Crystal & Space group & Theory & Result \\
\hline
orthorhombic Mg$_{2}$N$_{4}$ReSr & Pmn2$_{1}$ & HSE06 & calculated minimum vertical gap between the valence and conduction bands 1.22 eV \\
cubic Cm$_{2}$Sn$_{2}$O$_{7}$ & Fd$\bar{3}$m & HSE06 & calculated band gap 3.5 eV \\
monoclinic K$_{2}$Se$_{4}$SrZr & P2/m & r2SCAN+rVV10 & size of the Zr NMR quadrupolar coupling C$_{Q}$ 31.7 MHz; maximum zirconium nuclear quadrupole resonance (NQR) frequency 9.38 MHz \\
tetragonal CaLaSn$_{6}$ & P4/mmm & r2SCAN & real dielectric function ε$_{1}$(633 nm) -24; ε″(633 nm) 21 \\
tetragonal Ga$_{2}$Pd$_{7}$Sn & I4/mmm & r2SCAN & average volume per atom 16 Å³/atom \\
monoclinic Ba$_{2}$FeN$_{2}$ & C2/m & HSE06 & calculated minimum vertical gap between the valence and conduction bands 1.16 eV \\
tetragonal Ga$_{2}$Hf$_{2}$Zr & P4/mbm & r2SCAN & n(Ga 4p) per atom summed over filled states 2.5; Ga 4p-band center vs. E$_{F}$ (occupied states) -2.29 eV \\
tetragonal FeMoRh$_{2}$ & I4/mmm & r2SCAN & Mo local moment -0.39 Bohr magnetons; Fe local moment 3.04 Bohr magnetons; Rh local moment 0.14 Bohr magnetons \\